PBEsol+U run on GdH2O2Cl (space group P21/m) finished: largest on-site spin moment = 6.854 μ_B